Calculated properties

LaRh2B2C (space group I4/mmm) by r2SCAN+D3(BJ)-ATM → formation energy -0.68 eV per atom